First-principles data

| Compound | Case | Method | Remark | d_avg of the bonds involved in the stretching mode [angstrom] |
|---|---|---|---|---|
| (101)-oriented alpha-cristobalite SiO2 with 4.9 Q3 Si-OH surface sites per nm² | band of the antisymmetric C-H stretch of CH3 bonded to O (2 modes per cell) at the reacting site after the step O-H* + SiMe3(OMe) → O-SiMe2(OMe)* + CH4, 1.6 nm² surface cell | rev-vdW-DF2 | the product may have lower forms | 1.101 |